Calculations on the (11-20) surface plane of A-type Y2O3 (5.5-Å-thick slab) with r2SCAN+D3(BJ)-ATM yield a valence band maximum below the vacuum level of 3.96 eV.